Simulation summary

CaNi2LiZn2 in #164; MACE-MPA-0 (machine-learned potential); elastic constant C44: 20.79 GPa; Voigt-Reuss-Hill Poisson ratio ν_VRH: 0.314; longitudinal acoustic velocity (polycrystalline average): 4.089 km s⁻¹; S-wave velocity of the polycrystalline material: 2.128 km s⁻¹; elastic Debye temperature θD: 277.2 K